Computed values

rev-vdW-DF2 predicts that BiGa3Se2Te4 [R3m] has a formation energy per atom of -0.2 eV per atom.

PW91 predicts that Au2Bi2SnSb [Pmm2] (remark: doubtful: it includes the strain energy of another functional's geometry) has a formation energy per atom of 0.0 eV per atom.